Task: estimate the rev-vdW-DF2 result for GeMn3O4 (space group No. 8).
Answer: V/N 11.5 Å³/atom

Q: What does MACE-MPA-0+D3(BJ) (machine-learned potential) give for HfO9Pb3Ti2 (space group No. 65) (remark: without LO-TO splitting)?
A: The highest Γ-point phonon frequency is 814 cm-1.

Task: estimate the PBE result for BaBeS4 (space group No. 14).
Answer: Ba-site bond length averaged over the 6 nearest neighbours 3.124 Å

Q: What does PET-OMat-S (machine-learned potential) give for CrSe2V (space group No. 12) (uniaxially strained by +2.4% along [010], zero transverse strain) (remark: doubtful)?
A: The strain energy is 3.148 meV per atom and the uniaxial tensile stress (negative in compression) is 2.197 GPa.